DFT results

pair of neutral Ti and Tl atoms in vacuum, lowest electronic state identified by scalar-relativistic r2SCAN => relative energy E_rel of the second-lowest vs. the lowest electronic configuration found at 0.3 Å 0.62 eV, relative energy E_rel of the second-lowest vs. the lowest electronic configuration found at 0.35 Å 0.85 eV, relative energy E_rel of the second-lowest vs. the lowest electronic configuration found at 0.4 Å 0.11 eV, relative energy E_rel of the second-lowest vs. the lowest electronic configuration found at 0.45 Å 0.27 eV, relative energy E_rel of the second-lowest vs. the lowest electronic configuration found at 0.5 Å 0.16 eV, relative energy E_rel of the second-lowest vs. the lowest electronic configuration found at 0.6 Å 0.56 eV
an isolated pair of neutral N and Te atoms, lowest electronic state found by scalar-relativistic r2SCAN => relative energy E_rel of the second-lowest vs. the lowest electronic configuration found at 0.4 Å 0.57 eV, relative energy E_rel of the second-lowest vs. the lowest electronic configuration found at 0.6 Å 0.65 eV, relative energy E_rel of the second-lowest vs. the lowest electronic configuration found at 0.7 Å 0.56 eV, relative energy E_rel of the second-lowest vs. the lowest electronic configuration found at 0.8 Å 0.36 eV, relative energy E_rel of the second-lowest vs. the lowest electronic configuration found at 1 Å 0.28 eV
pair of neutral Ti and Cd atoms in vacuum, lowest electronic state identified by scalar-relativistic r2SCAN => relative energy E_rel of the second-lowest vs. the lowest electronic configuration found at 0.35 Å 0.12 eV, relative energy E_rel of the second-lowest vs. the lowest electronic configuration found at 0.4 Å 0.17 eV, relative energy E_rel of the second-lowest vs. the lowest electronic configuration found at 0.45 Å 0.35 eV, relative energy E_rel of the second-lowest vs. the lowest electronic configuration found at 0.5 Å 0.62 eV, relative energy E_rel of the second-lowest vs. the lowest electronic configuration found at 0.6 Å 0.04 eV, relative energy E_rel of the second-lowest vs. the lowest electronic configuration found at 1.2 Å 0.68 eV
pair of neutral F and Mo atoms in vacuum, lowest electronic state identified by scalar-relativistic r2SCAN => relative energy E_rel of the second-lowest vs. the lowest electronic configuration found at 1.3 Å 0.15 eV, relative energy E_rel of the second-lowest vs. the lowest electronic configuration found at 1.4 Å 0.39 eV, relative energy E_rel of the second-lowest vs. the lowest electronic configuration found at 1.5 Å 0.82 eV
pair of neutral Cr and Rb atoms in vacuum, lowest electronic state identified by scalar-relativistic r2SCAN => relative energy E_rel of the second-lowest vs. the lowest electronic configuration found at 1.6 Å 0.40 eV, relative energy E_rel of the second-lowest vs. the lowest electronic configuration found at 1.8 Å 0.98 eV, relative energy E_rel of the second-lowest vs. the lowest electronic configuration found at 2.2 Å 0.83 eV, relative energy E_rel of the second-lowest vs. the lowest electronic configuration found at 2.4 Å 0.79 eV, relative energy E_rel of the second-lowest vs. the lowest electronic configuration found at 2.6 Å 0.71 eV, relative energy E_rel of the second-lowest vs. the lowest electronic configuration found at 2.8 Å 0.65 eV
pair of neutral Mn and Cu atoms in vacuum, lowest electronic state identified by scalar-relativistic r2SCAN => relative energy E_rel of the second-lowest vs. the lowest electronic configuration found at 1.5 Å 0.54 eV, relative energy E_rel of the second-lowest vs. the lowest electronic configuration found at 1.6 Å 0.66 eV, relative energy E_rel of the second-lowest vs. the lowest electronic configuration found at 1.8 Å 0.88 eV
pair of neutral Rb and Zr atoms in vacuum, lowest electronic state identified by scalar-relativistic r2SCAN => relative energy E_rel of the second-lowest vs. the lowest electronic configuration found at 2.2 Å 0.28 eV, relative energy E_rel of the second-lowest vs. the lowest electronic configuration found at 2.4 Å 0.24 eV, relative energy E_rel of the second-lowest vs. the lowest electronic configuration found at 2.6 Å 0.18 eV, relative energy E_rel of the second-lowest vs. the lowest electronic configuration found at 2.8 Å 0.22 eV, relative energy E_rel of the second-lowest vs. the lowest electronic configuration found at 3 Å 0.21 eV
pair of neutral Ar and Ga atoms in vacuum, lowest electronic state identified by scalar-relativistic r2SCAN => relative energy E_rel of the second-lowest vs. the lowest electronic configuration found at 0.2 Å 0.01 eV, relative energy E_rel of the second-lowest vs. the lowest electronic configuration found at 0.45 Å 0.68 eV, relative energy E_rel of the second-lowest vs. the lowest electronic configuration found at 0.5 Å 0.14 eV, relative energy E_rel of the second-lowest vs. the lowest electronic configuration found at 0.6 Å 0.44 eV, relative energy E_rel of the second-lowest vs. the lowest electronic configuration found at 2.6 Å 0.95 eV, relative energy E_rel of the second-lowest vs. the lowest electronic configuration found at 2.8 Å 0.66 eV
pair of neutral Ti and I atoms in vacuum, lowest electronic state identified by scalar-relativistic r2SCAN => relative energy E_rel of the second-lowest vs. the lowest electronic configuration found at 1.6 Å 0.04 eV, relative energy E_rel of the second-lowest vs. the lowest electronic configuration found at 1.8 Å 0.06 eV, relative energy E_rel of the second-lowest vs. the lowest electronic configuration found at 2 Å 0.03 eV, relative energy E_rel of the second-lowest vs. the lowest electronic configuration found at 2.2 Å 0.02 eV, relative energy E_rel of the second-lowest vs. the lowest electronic configuration found at 2.4 Å 0.02 eV
pair of neutral Zr and Re atoms in vacuum, lowest electronic state identified by scalar-relativistic r2SCAN => relative energy E_rel of the second-lowest vs. the lowest electronic configuration found at 0.35 Å 0.19 eV, relative energy E_rel of the second-lowest vs. the lowest electronic configuration found at 0.4 Å 0.96 eV, relative energy E_rel of the second-lowest vs. the lowest electronic configuration found at 0.45 Å 0.08 eV, relative energy E_rel of the second-lowest vs. the lowest electronic configuration found at 0.5 Å 0.14 eV, relative energy E_rel of the second-lowest vs. the lowest electronic configuration found at 0.6 Å 0.35 eV, relative energy E_rel of the second-lowest vs. the lowest electronic configuration found at 0.7 Å 0.59 eV
neutral Mn atom interacting with a second neutral Mn atom in vacuum, lowest electronic state identified by scalar-relativistic r2SCAN => relative energy E_rel of the second-lowest vs. the lowest electronic configuration found at 1.5 Å 0.54 eV, relative energy E_rel of the second-lowest vs. the lowest electronic configuration found at 1.6 Å 0.12 eV, relative energy E_rel of the second-lowest vs. the lowest electronic configuration found at 1.8 Å 0.09 eV, relative energy E_rel of the second-lowest vs. the lowest electronic configuration found at 2 Å 0.12 eV, relative energy E_rel of the second-lowest vs. the lowest electronic configuration found at 2.2 Å 0.33 eV, relative energy E_rel of the second-lowest vs. the lowest electronic configuration found at 2.4 Å 0.30 eV
an isolated pair of neutral Te and Ta atoms, lowest electronic state found by scalar-relativistic r2SCAN => relative energy E_rel of the second-lowest vs. the lowest electronic configuration found at 2 Å 0.05 eV
an isolated pair of neutral O and Cu atoms, lowest electronic state found by scalar-relativistic r2SCAN => relative energy E_rel of the second-lowest vs. the lowest electronic configuration found at 0.5 Å 0.77 eV, relative energy E_rel of the second-lowest vs. the lowest electronic configuration found at 0.6 Å 0.04 eV, relative energy E_rel of the second-lowest vs. the lowest electronic configuration found at 0.7 Å 0.46 eV, relative energy E_rel of the second-lowest vs. the lowest electronic configuration found at 0.8 Å 0.57 eV, relative energy E_rel of the second-lowest vs. the lowest electronic configuration found at 0.9 Å 0.41 eV, relative energy E_rel of the second-lowest vs. the lowest electronic configuration found at 1 Å 0.14 eV
pair of neutral Nb and Te atoms in vacuum, lowest electronic state identified by scalar-relativistic r2SCAN => relative energy E_rel of the second-lowest vs. the lowest electronic configuration found at 0.45 Å 0.73 eV, relative energy E_rel of the second-lowest vs. the lowest electronic configuration found at 0.6 Å 0.10 eV, relative energy E_rel of the second-lowest vs. the lowest electronic configuration found at 1.1 Å 0.89 eV, relative energy E_rel of the second-lowest vs. the lowest electronic configuration found at 1.2 Å 0.85 eV, relative energy E_rel of the second-lowest vs. the lowest electronic configuration found at 1.3 Å 0.02 eV, relative energy E_rel of the second-lowest vs. the lowest electronic configuration found at 1.4 Å 0.04 eV
pair of neutral Ca and As atoms in vacuum, lowest electronic state identified by scalar-relativistic r2SCAN => relative energy E_rel of the second-lowest vs. the lowest electronic configuration found at 0.2 Å 0.68 eV, relative energy E_rel of the second-lowest vs. the lowest electronic configuration found at 0.25 Å 0.60 eV, relative energy E_rel of the second-lowest vs. the lowest electronic configuration found at 0.45 Å 0.04 eV, relative energy E_rel of the second-lowest vs. the lowest electronic configuration found at 0.5 Å 0.67 eV, relative energy E_rel of the second-lowest vs. the lowest electronic configuration found at 0.6 Å 0.01 eV, relative energy E_rel of the second-lowest vs. the lowest electronic configuration found at 0.7 Å 0.50 eV
pair of neutral Ca and Tl atoms in vacuum, lowest electronic state identified by scalar-relativistic r2SCAN => relative energy E_rel of the second-lowest vs. the lowest electronic configuration found at 2.6 Å 0.20 eV, relative energy E_rel of the second-lowest vs. the lowest electronic configuration found at 2.8 Å 0.09 eV
an isolated pair of neutral Tc and Rh atoms, lowest electronic state found by scalar-relativistic r2SCAN => relative energy E_rel of the second-lowest vs. the lowest electronic configuration found at 1.5 Å 0.19 eV, relative energy E_rel of the second-lowest vs. the lowest electronic configuration found at 1.6 Å 0.21 eV, relative energy E_rel of the second-lowest vs. the lowest electronic configuration found at 1.8 Å 0.12 eV, relative energy E_rel of the second-lowest vs. the lowest electronic configuration found at 2 Å 0.40 eV
pair of neutral Se and Hf atoms in vacuum, lowest electronic state identified by scalar-relativistic r2SCAN => relative energy E_rel of the second-lowest vs. the lowest electronic configuration found at 0.8 Å 0.98 eV, relative energy E_rel of the second-lowest vs. the lowest electronic configuration found at 0.9 Å 0.19 eV, relative energy E_rel of the second-lowest vs. the lowest electronic configuration found at 1 Å 0.61 eV, relative energy E_rel of the second-lowest vs. the lowest electronic configuration found at 1.1 Å 0.32 eV, relative energy E_rel of the second-lowest vs. the lowest electronic configuration found at 1.2 Å 0.41 eV, relative energy E_rel of the second-lowest vs. the lowest electronic configuration found at 1.3 Å 0.28 eV
pair of neutral Na and Re atoms in vacuum, lowest electronic state identified by scalar-relativistic r2SCAN => relative energy E_rel of the second-lowest vs. the lowest electronic configuration found at 1.6 Å 0.35 eV, relative energy E_rel of the second-lowest vs. the lowest electronic configuration found at 1.8 Å 0.44 eV, relative energy E_rel of the second-lowest vs. the lowest electronic configuration found at 2 Å 0.57 eV, relative energy E_rel of the second-lowest vs. the lowest electronic configuration found at 2.2 Å 0.42 eV, relative energy E_rel of the second-lowest vs. the lowest electronic configuration found at 2.4 Å 0.26 eV, relative energy E_rel of the second-lowest vs. the lowest electronic configuration found at 2.6 Å 0.12 eV
pair of neutral Ag and Pt atoms in vacuum, lowest electronic state identified by scalar-relativistic r2SCAN => relative energy E_rel of the second-lowest vs. the lowest electronic configuration found at 1.1 Å 0.21 eV, relative energy E_rel of the second-lowest vs. the lowest electronic configuration found at 1.2 Å 0.02 eV, relative energy E_rel of the second-lowest vs. the lowest electronic configuration found at 1.3 Å 0.21 eV, relative energy E_rel of the second-lowest vs. the lowest electronic configuration found at 1.4 Å 0.46 eV, relative energy E_rel of the second-lowest vs. the lowest electronic configuration found at 1.5 Å 0.58 eV, relative energy E_rel of the second-lowest vs. the lowest electronic configuration found at 1.6 Å 0.55 eV
pair of neutral Ar and Nb atoms in vacuum, lowest electronic state identified by scalar-relativistic r2SCAN => relative energy E_rel of the second-lowest vs. the lowest electronic configuration found at 2.2 Å 0.90 eV, relative energy E_rel of the second-lowest vs. the lowest electronic configuration found at 2.4 Å 0.70 eV, relative energy E_rel of the second-lowest vs. the lowest electronic configuration found at 2.6 Å 0.49 eV, relative energy E_rel of the second-lowest vs. the lowest electronic configuration found at 2.8 Å 0.33 eV
pair of neutral Al and Y atoms in vacuum, lowest electronic state identified by scalar-relativistic r2SCAN => relative energy E_rel of the second-lowest vs. the lowest electronic configuration found at 2 Å 0.18 eV, relative energy E_rel of the second-lowest vs. the lowest electronic configuration found at 2.4 Å 0.03 eV
pair of neutral P and Nb atoms in vacuum, lowest electronic state identified by scalar-relativistic r2SCAN => relative energy E_rel of the second-lowest vs. the lowest electronic configuration found at 0.2 Å 0.06 eV, relative energy E_rel of the second-lowest vs. the lowest electronic configuration found at 0.25 Å 0.04 eV, relative energy E_rel of the second-lowest vs. the lowest electronic configuration found at 0.3 Å 0.09 eV, relative energy E_rel of the second-lowest vs. the lowest electronic configuration found at 0.35 Å 0.03 eV, relative energy E_rel of the second-lowest vs. the lowest electronic configuration found at 0.4 Å 0.02 eV, relative energy E_rel of the second-lowest vs. the lowest electronic configuration found at 1 Å 0.12 eV
pair of neutral Cr and Kr atoms in vacuum, lowest electronic state identified by scalar-relativistic r2SCAN => relative energy E_rel of the second-lowest vs. the lowest electronic configuration found at 0.7 Å 0.26 eV, relative energy E_rel of the second-lowest vs. the lowest electronic configuration found at 0.8 Å 0.16 eV, relative energy E_rel of the second-lowest vs. the lowest electronic configuration found at 0.9 Å 0.31 eV, relative energy E_rel of the second-lowest vs. the lowest electronic configuration found at 1 Å 0.10 eV, relative energy E_rel of the second-lowest vs. the lowest electronic configuration found at 1.1 Å 0.16 eV, relative energy E_rel of the second-lowest vs. the lowest electronic configuration found at 1.2 Å 0.99 eV
pair of neutral Rb and Mo atoms in vacuum, lowest electronic state identified by scalar-relativistic r2SCAN => relative energy E_rel of the second-lowest vs. the lowest electronic configuration found at 2 Å 0.31 eV, relative energy E_rel of the second-lowest vs. the lowest electronic configuration found at 2.2 Å 0.55 eV, relative energy E_rel of the second-lowest vs. the lowest electronic configuration found at 2.4 Å 0.71 eV, relative energy E_rel of the second-lowest vs. the lowest electronic configuration found at 2.6 Å 0.70 eV, relative energy E_rel of the second-lowest vs. the lowest electronic configuration found at 2.8 Å 0.61 eV, relative energy E_rel of the second-lowest vs. the lowest electronic configuration found at 3 Å 0.55 eV
pair of neutral Zr and Os atoms in vacuum, lowest electronic state identified by scalar-relativistic r2SCAN => relative energy E_rel of the second-lowest vs. the lowest electronic configuration found at 0.35 Å 0.26 eV, relative energy E_rel of the second-lowest vs. the lowest electronic configuration found at 0.4 Å 0.23 eV, relative energy E_rel of the second-lowest vs. the lowest electronic configuration found at 0.45 Å 0.03 eV, relative energy E_rel of the second-lowest vs. the lowest electronic configuration found at 0.5 Å 0.45 eV, relative energy E_rel of the second-lowest vs. the lowest electronic configuration found at 0.6 Å 0.11 eV, relative energy E_rel of the second-lowest vs. the lowest electronic configuration found at 0.7 Å 0.35 eV
pair of neutral La and Os atoms in vacuum, lowest electronic state identified by scalar-relativistic r2SCAN => relative energy E_rel of the second-lowest vs. the lowest electronic configuration found at 0.9 Å 0.24 eV, relative energy E_rel of the second-lowest vs. the lowest electronic configuration found at 2 Å 0.30 eV
an isolated pair of neutral Pd and W atoms, lowest electronic state found by scalar-relativistic r2SCAN => relative energy E_rel of the second-lowest vs. the lowest electronic configuration found at 0.45 Å 0.29 eV, relative energy E_rel of the second-lowest vs. the lowest electronic configuration found at 0.5 Å 0.57 eV, relative energy E_rel of the second-lowest vs. the lowest electronic configuration found at 0.6 Å 0.83 eV, relative energy E_rel of the second-lowest vs. the lowest electronic configuration found at 0.7 Å 0.35 eV, relative energy E_rel of the second-lowest vs. the lowest electronic configuration found at 0.8 Å 0.28 eV, relative energy E_rel of the second-lowest vs. the lowest electronic configuration found at 0.9 Å 0.59 eV
pair of neutral Ca and Sn atoms in vacuum, lowest electronic state identified by scalar-relativistic r2SCAN => relative energy E_rel of the second-lowest vs. the lowest electronic configuration found at 1.2 Å 0.35 eV, relative energy E_rel of the second-lowest vs. the lowest electronic configuration found at 1.3 Å 0.80 eV, relative energy E_rel of the second-lowest vs. the lowest electronic configuration found at 1.4 Å 0.92 eV, relative energy E_rel of the second-lowest vs. the lowest electronic configuration found at 1.5 Å 0.87 eV, relative energy E_rel of the second-lowest vs. the lowest electronic configuration found at 1.6 Å 0.78 eV, relative energy E_rel of the second-lowest vs. the lowest electronic configuration found at 1.8 Å 0.45 eV
pair of neutral Kr and Te atoms in vacuum, lowest electronic state identified by scalar-relativistic r2SCAN => relative energy E_rel of the second-lowest vs. the lowest electronic configuration found at 0.35 Å 0.36 eV, relative energy E_rel of the second-lowest vs. the lowest electronic configuration found at 0.4 Å 0.68 eV, relative energy E_rel of the second-lowest vs. the lowest electronic configuration found at 0.45 Å 0.38 eV, relative energy E_rel of the second-lowest vs. the lowest electronic configuration found at 0.5 Å 0.03 eV, relative energy E_rel of the second-lowest vs. the lowest electronic configuration found at 0.7 Å 0.36 eV, relative energy E_rel of the second-lowest vs. the lowest electronic configuration found at 2.4 Å 0.77 eV
pair of neutral Na and Ta atoms in vacuum, lowest electronic state identified by scalar-relativistic r2SCAN => relative energy E_rel of the second-lowest vs. the lowest electronic configuration found at 0.3 Å 0.47 eV, relative energy E_rel of the second-lowest vs. the lowest electronic configuration found at 0.35 Å 0.58 eV, relative energy E_rel of the second-lowest vs. the lowest electronic configuration found at 0.4 Å 0.53 eV, relative energy E_rel of the second-lowest vs. the lowest electronic configuration found at 0.45 Å 0.50 eV, relative energy E_rel of the second-lowest vs. the lowest electronic configuration found at 0.5 Å 0.55 eV, relative energy E_rel of the second-lowest vs. the lowest electronic configuration found at 0.6 Å 0.42 eV
an isolated pair of neutral Cs and Hg atoms, lowest electronic state found by scalar-relativistic r2SCAN => relative energy E_rel of the second-lowest vs. the lowest electronic configuration found at 3.75 Å 0.66 eV